Calculated properties

compound, symmetry, theory, remark, result
monoclinic Na3Er2BiTe6, C2/m, r²SCAN+rVV10 shifted to the HSE06 gap, 4f levels left out, calculated onset above band gap 0.24 eV; onset of direct absorption at 10 per μm 2.91 eV; direct absorption at 589 nm 0.00 per μm; efficiency of an ideal solar cell 0.5 μm thick by direct absorption 6.4 %
trigonal LaMg2Sb2, P-3m1, r²SCAN+rVV10, -, plasma frequency 3.29 eV; rms Fermi velocity 5.58 ×10⁵ m/s; resistivity times mean free path 26.0 ×10⁻¹⁶ Ω m²; lowest plasma frequency 1.04 eV; highest plasma frequency 3.96 eV; resistivity times mean free path along best axis 17.9 ×10⁻¹⁶ Ω m²
NaTbS2, R-3m, DFT-r2SCAN, -, mean Bader charge (Na) 0.87 e; mean Bader charge (Tb) 1.96 e; mean Bader charge (S) -1.41 e
Sc3Rh2Zn, P4/mmm, DFT-r2SCAN, -, elastic constant (C11) 200 GPa; elastic constant (C12) 83.0 GPa; elastic constant (C13) 85.2 GPa; elastic constant (C33) 164 GPa; elastic constant (C44) 58.6 GPa; elastic constant (C66) 58.6 GPa